At the PBEsol+DMFT level, Y2Ir4RhB4 in Fmmm shows a largest lasting moment of a d shell in the paramagnet of 0.047 μB and a largest instantaneous moment of a d shell of 1.228 μB. At the PBEsol+DMFT level, aluminum-site tin in Al2Co3Si in P4/mmm, no. 123 (on 1 of 8 sublattice sites) shows a largest lasting moment of a d shell in the paramagnet of 0.295 μB and a largest instantaneous moment of a d shell of 1.329 μB. According to PBEsol+DMFT, a neutral vacancy on the cadmium sublattice in MnCdBr4 in R-3m, no. 166 (periodic cell with 24 atoms) has a largest lasting moment of a d shell in the paramagnet of 4.864 μB and a largest instantaneous moment of a d shell of 4.878 μB. At the PBEsol+DMFT level, cesium-site barium in MoCs2Cl4Br2 in I4/mmm, no. 139 (on 1 of 8 sublattice sites) shows a largest lasting moment of a d shell in the paramagnet of 2.088 μB and a largest instantaneous moment of a d shell of 2.443 μB.